binary-encounter-Bethe (BEB) theory on G0W0 levels//ωB97X-D3(BJ) predicts that gaseous Ge(SiCl3)Cl3 (name: trichloro(trichlorosilyl)germane) (remark: this method missed its lab check) has a peak total electron-impact ionization cross section of 25.3 Å².
r2SCAN on HSE06 geometries gives As on Si's site next to Ga on Si's site in alpha-quartz SiO2 in P3221 (charge +1, spin 1/2, about C1 symmetry, nucleus: O with 2 Si at 1.59 to 1.64 Å, 2.54 Å from the atom with the most spin) (remark: HSE06, which gave the structure, may spread the hole too far; in a test radical the isotropic part was over 25% off the all-electron value) an isotropic ¹⁷O hyperfine coupling a of -6.24 MHz and an axial ¹⁷O hyperfine coupling b (A∥ = a + 2b) of -12.9 MHz.
PBEsol on HSE06 geometries gives a pair made of F at the O position and Zn at the Al position in α-Al$_{2}$O$_{3}$ in R$\bar{3}$c (charge -1, spin 1/2, about C1 symmetry, nucleus: Al with 5 O at 1.83 to 2.00 Å, 3.27 Å from the atom with the most spin) (remark: this charge is never the stable one) a net spin on the atom (in its Voronoi cell) of 0.151 electrons.
PBEsol on HSE06 geometries predicts that a C dangling bond (backed by three Si) with added F (charge 0; 0.2 Å into the 4H-SiC from the interface at the C face (000-1) of 4H-SiC; nearest its centre are C at 0.7 Å, F at 0.7 Å and Si at 2.1 Å) in a stack of 4H-SiC with a nitrided SiO$_{2}$ dielectric on its polar faces (remark: atoms' shifts narrowly missed their lab check; one small model of the interface) has an initial-state Si 2p binding-energy shift caused by the defect (one atom 3.3 Å from the defect's centre) of 0.00 eV, an initial-state O 1s binding-energy shift caused by the defect (one atom 3.4 Å from the defect's centre) of -0.12 eV, an initial-state C 1s binding-energy shift caused by the defect (one atom 3.5 Å from the defect's centre) of 0.07 eV, an initial-state C 1s binding-energy shift caused by the defect (one atom 3.6 Å from the defect's centre) of 0.09 eV, an initial-state O 1s binding-energy shift caused by the defect (one atom 3.7 Å from the defect's centre) of -0.15 eV and an initial-state C 1s binding-energy shift caused by the defect (one atom 3.7 Å from the defect's centre) of 0.10 eV.
r²SCAN gives a Ga atom (bonded to 4 O; 3.07 Å from the defect) at an O vacancy (charge +2; the missing O was bonded to 3 Ga; nearest metals Ga at 2.0 Å, Ga at 2.2 Å, Ga at 2.2 Å, Ga at 3.1 Å and Ga at 3.6 Å) in amorphous Ga-Zn oxide (Ga:Zn = 5:1) (remark: such values missed their lab check; a learned potential made the glass) a quadrupole coupling C_Q of ⁷¹Ga of -23.6 MHz and a field-gradient asymmetry η of 0.81.
r2SCAN on HSE06 geometries predicts that La at the Hf position in orthorhombic hafnium oxide (HfO$_{2}$) in Pca2$_{1}$ (charge +1, spin 1, about C1 symmetry, nucleus: O with 3 Hf at 2.13 to 2.24 Å and 1 O at 2.29 Å, with the most spin) (remark: a lower, rearranged state exists; the defect's images may have set the spin's place; the electron may be partly the host's own) has a quadrupole coupling eQVzz/h of ¹⁷O of -7.71 MHz and a net spin on the atom (in its Voronoi cell) of 0.521 electrons.
HSE06 ΔSCF on r2SCAN+rVV10 geometries predicts that a surface Si atom (bonded to 4 N, and to N of the adsorbate; 1.5 Å below the adsorbate-free surface's top heavy atom) beside intact adsorbed NH3 on amorphous Si$_{3}$N$_{4}$ (F: 4.3 nm⁻², NH: 4.3 nm⁻²) (θ = 0.86 nm⁻²) (remark: its lab check passed, but had no case like this; one small patch, and a learned potential made the glass; the surface is metastable, as it has a lower form) has a core-level Si 2p3/2 binding energy (from the vacuum level of the adsorbate-free surface, calibrated to one measured line) of 107.24 eV and a core-level Si 2p3/2 binding-energy shift (relative to the substrate's own line) of 0.15 eV.
optB88-vdW//rev-vdW-DF2 predicts that Ru(dmbd)(CO)$_{3}$(ads) → Ru(CO)$_{3}$(ads) + dmbd(ads) on Ru(10$\bar{1}$5) bearing 5.9 CO per square nanometre (1.69 nm² cell, dmbd: 2,3-dimethylbutadiene) (remark: the same calculation in rev-vdW-DF2 missed its lab check on clean surfaces' barriers; no saddle was found on the path) has an energy of the proposed path's top above the adsorbed reactant of 1.05 eV.
r2SCAN on r2SCAN+rVV10 geometries predicts that a substrate-free ZrO$_{2}$ film with a thickness of 6 cation layers, cut parallel to the (001) plane of the polar Pca21 crystal (polar axis ∥ c, per 1×2 cell of 53 Å²: 2 OH⁻ on the positive face, 2 H⁺ on the negative face, 2 Y-for-Zr substitutions, 1 O vacancy, with Y in the surface cation layer at the negative end of the polarization) (remark: the same calculation in r2SCAN+rVV10 missed its lab check; includes a lasting rearrangement of the host; the doped film is only metastable with the dopants in the middle; includes a rearrangement of a face with the dopants in the middle) has a segregation energy from the film's middle (negative if favorable) of -0.203 eV per Y.
LAK on r2SCAN geometries predicts that the metal with the most spin at an O vacancy holding one H (charge 0; with one electron trapped on metals) in amorphous oxide with a metal composition of In:Ga:Zn = 2:1:3 (remark: not checked against measurements; a learned potential made the glass; the isotropic part lacks core polarization; such forms are almost never the stable ones; most sites may ionize in a larger cell; some sites aren't minima in HSE06; some sites have a separate and much higher structure than the next lower charge's) has an isotropic ¹¹⁵In hyperfine coupling (mean over 6 sites where that is In) of 3302 MHz, an isotropic ¹¹⁵In hyperfine coupling (lowest of 6 sites where that is In) of 1651 MHz, an isotropic ¹¹⁵In hyperfine coupling (highest of 6 sites where that is In) of 5365 MHz and a scatter (1σ) of the isotropic ¹¹⁵In hyperfine coupling (over 6 sites where that is In) of 1463 MHz.
HSE06 on r2SCAN geometries predicts that Ta-doped MgZnO$_{2}$ (Pmc2₁), 6.25% Ta_Mg, 1.3×10²¹ cm⁻³ (ordered alloy, periodic array of neutral dopants, at the undoped r2SCAN lattice, site symmetry 1, no spin-orbit coupling) (remark: this method missed its lab check; another form is close in energy, and other methods may prefer it) has an optical effective mass along a (undoped host with as many electrons in rigid bands) of 0.480 m_e, an optical effective mass along b (undoped host with as many electrons in rigid bands) of 0.496 m_e and an optical effective mass along c (undoped host with as many electrons in rigid bands) of 0.488 m_e.
r²SCAN predicts that hexagonal titanium aluminum carbide (Ti$_{2}$AlC) in P6$_{3}$/mmc (Mn+1AXn (MAX) phase, pulled along [2$\bar{1}$$\bar{1}$0], remaining stress components fully relaxed) has a transverse strain (perpendicular to the load and to [0001], at 1% tensile strain) of -0.2 %, a transverse strain (perpendicular to the load and to [0001], at 2.5% tensile strain) of -0.4 %, a transverse strain (perpendicular to the load and to [0001], at 5% tensile strain) of -0.8 %, a transverse strain (perpendicular to the load and to [0001], at 7.5% tensile strain) of -1.2 %, a transverse strain (perpendicular to the load and to [0001], at 10% tensile strain) of -1.6 % and a transverse strain (perpendicular to the load and to [0001], at 12.5% tensile strain) of -2.1 %.
r²SCAN predicts that an O atom (bonded to 3 In and 1 Ga; 3.38 Å from the defect) at an O vacancy (charge +2; the missing O was bonded to 1 In and 2 Ga; nearest metals Ga at 2.3 Å, Ga at 2.4 Å, In at 2.6 Å, Zn at 2.8 Å and Ga at 3.1 Å) in amorphous oxide with a metal composition of In:Ga:Zn = 2:3:1 (remark: such values missed their lab check; a learned potential made the glass; includes a lasting rearrangement of the glass) has a quadrupole coupling C_Q of ¹⁷O of 2.63 MHz and a field-gradient asymmetry η of 0.55.
LAK + defect scattering theory predicts that a pair made of the O interstitial and a Ti vacancy in tetragonal Al$_{3}$Ti intermetallic in I4/mmm (D0₂₂ phase) (remark: not checked against measurements) has a residual resistivity in the dilute limit (averaged over directions) of 39.2 μΩ cm per at.%.
LAK on r2SCAN geometries predicts that a Ga atom (bonded to 4 O at 1.82 to 1.90 Å) (the higher in coupling of 2 such) in a-Ga$_{2}$O$_{3}$ (non-defective cell, melt-quench realization 8) (remark: such values missed their lab check; a learned potential made the glass) has a quadrupole coupling C_Q of ⁷¹Ga of 18.8 MHz.
LAK on r2SCAN geometries predicts that an O atom (bonded to 3 In and 1 Ga; 3.99 Å from the defect) at interstitial H (charge -1; as a hydroxyl; nearest metals In at 2.8 Å, In at 2.9 Å, Ga at 2.9 Å, In at 3.0 Å and In at 3.1 Å) in amorphous In-Ga oxide (In:Ga = 2:1) (remark: such values missed their lab check; a learned potential made the glass; metals trap two of the electrons, and in HSE06 such forms are almost never as stable as charge +1; includes a lasting rearrangement of the glass) has a quadrupole coupling C_Q of ¹⁷O of 2.98 MHz.
r²SCAN gives interstitial Cl diffusion in zincblende GaAs in F$\bar{4}$3m (path: the lowest for long-range travel, charge -1) a migration barrier of 0.82 eV.
r2SCAN on HSE06 geometries predicts that a pair made of Fe at the Ga position and P at the N position in wurtzite GaN (charge 0, spin 5/2, about C3v symmetry, nucleus: Ga with 4 N at 1.94 to 1.96 Å, 4.8 Å from the atom with the most spin) has a quadrupole coupling eQVzz/h of ⁶⁹Ga of 4.62 MHz and a net spin on the atom (in its Voronoi cell) of 0.004 electrons.
harmonic transition-state theory on optB88-vdW//rev-vdW-DF2 gives CH$_{3}$CH$_{2}$OH* → CH$_{3}$CHOH* + H* on Rh(111) at a MeCp precoverage of 1.9 nm⁻² (supercell area of 1.57 nm²) (remark: the same calculation in rev-vdW-DF2 missed its lab check on clean surfaces' barriers; any barrier to entering the layer is left out) a log10 of the reaction probability per collision from the gas (300 °C, if the layer doesn't block it) of -2.5.
PBEsol gives the band of the bend of OH bonded to Ga (one mode per cell) at the reacting site after the step O-SnMe3* + H2O → O-SnMe2(OH)* + CH4 (earlier: SnMe4 binds at O-H and loses Me as CH4) on amorphous InGaZnO4 with 6.9 OH per nm² (1.2 nm² cell) (remark: such values missed their lab check in r2SCAN+rVV10; one small patch, and a learned potential made the glass; another conformer than in r2SCAN+rVV10; the product may have lower forms) a harmonic wavenumber of 1058 cm-1.
HSE06-D3(BJ)//r2SCAN+rVV10 gives the etch step (*Ge)SiCl3 + H(g) → *Ge• + SiHCl3(g) (H• breaking the last Si-Ge back bond, from the Si side) on Ge(111) with one H on each top Ge atom (1.25 nm² supercell) (remark: this method missed its lab check on barriers; no saddle was found; semilocal DFT tends to lower or remove radicals' barriers) an overall barrier (largest rise from any state to a later one, desorption included) of 0.49 eV.
binary-encounter-Bethe (BEB) theory on G0W0 levels//ωB97X-D3(BJ) gives gaseous HfH(NMe2)3 (name: tris(dimethylamido)hydridohafnium) (remark: not checked against measurements) a peak total electron-impact ionization cross section of 31.7 Å² and an electron energy at the peak of the ionization cross section of 72 eV.
HSE06 predicts that Ir on Zn's site in MgZnO2 in Pmc21 (an ordered alloy) has a distance from the Ir atom to its nearest neighbour, O (charge +3) of 1.84 Å, a displacement of the Ir atom from the lattice site (charge +3) of 0.32 Å, a distance from the Ir atom to its nearest neighbour, O (charge +2) of 1.93 Å, a displacement of the Ir atom from the lattice site (charge +2) of 0.35 Å, a distance from the Ir atom to its nearest neighbour, O (charge +1) of 2.05 Å and a displacement of the Ir atom from the lattice site (charge +1) of 0.29 Å.
r2SCAN with half a core hole predicts that an O atom (of a hydroxyl; neighbours Zn at 2.00 Å (which has 4 O), Zn at 2.05 Å (4 O), Zn at 2.34 Å (5 O); H at 0.981 Å; 0.98 Å from the defect) at interstitial H (charge +1; as a hydroxyl; nearest metals Zn at 2.3 Å, Zn at 2.4 Å, Ga at 2.6 Å, Zn at 2.7 Å and Zn at 3.1 Å) in amorphous Ga-Zn oxide (Ga:Zn = 1:2) (1 eV broadening, energy scale calibrated to ZnO's measured peak) (remark: such values missed their lab check; a learned potential made the glass; includes a lasting rearrangement of the glass) has an onset of the O K-edge absorption (where the cross-section reaches 0.25 Mb) of 533.62 eV, a centroid of the O K-edge absorption (over 528 to 548 eV) of 540.06 eV, a peak energy of the O K-edge absorption (1st of 2 peaks) of 539.9 eV and a peak energy of the O K-edge absorption (2nd of 2 peaks) of 546.9 eV.